First-principles data

Zr3In (P63/mmc) was studied in HSE06, where its bulk modulus K equals 102 GPa.